At the DFT-r2SCAN level, Au substituting for Zn (site 2 of 2) in Zn3Ta2O8 [C2/c] (1 in 6) shows a substitution energy of 5.0 eV.